Simulation summary

* ordered Mg0.5Cd0.5Se (space group P4/mmm, no. 123): PBEsol elastic constant C33 126.0 GPa, elastic constant C44 32.93 GPa, Poisson's ratio (Hill) 0.276, polycrystalline longitudinal elastic wave velocity vl 4.551 km/s, transverse wave speed cT in a polycrystalline solid 2.530 km/s, θD^el 301.9 K
* C1 Si7 Sn4 (space group P3m1, no. 156): r2SCAN+SOC calculated VBM–CBM gap 0.00 eV